Simulation summary

Crystal  Symmetry  Functional  Refractive index at 589 nm (E ⊥ c)  RI at 589 nm (along c)
CmBr$_{2}$F  No. 160  r2SCAN+rVV10 shifted to the HSE06 gap  1.97  1.96